compound & symmetry & functional & result \\
\hline
Co1 K2 N6 Na1 O12 & Fm$\bar{3}$ & r2SCAN+U & K 3p orbital occupancy per atom 6.0; occupied K 3p band center relative to the valence band maximum -11.68 eV; Co 3d orbital occupancy per atom 7.5; occupied Co 3d band center relative to the valence band maximum -1.96 eV; N 2p orbital occupancy per atom 2.6; occupied N 2p band center relative to the valence band maximum -7.12 eV \\
Au1 Bi6 O12 & R$\bar{3}$ & r2SCAN & average QTAIM atomic volume of Bi 17.9 Å^3; average QTAIM atomic volume of Au 12.7 Å^3; average QTAIM atomic volume of O 13.9 Å^3 \\
Cr2 In1 Na3 S6 & C2/m & r2SCAN shifted to the HSE06 gap & n(0) 2.48; high-frequency relative permittivity 6.16; real part of the complex refractive index at 589 nm 2.69; birefringence in the long-wavelength limit 0.221; birefringence at 589 nm 0.305; Abbe coefficient 7.9 \\
Cu5Au6Sb & P2/m & r2SCAN & average partial charge on copper by Bader partitioning 0.36 e; average partial charge on gold by Bader partitioning -0.39 e; average partial charge on antimony by Bader partitioning 0.51 e \\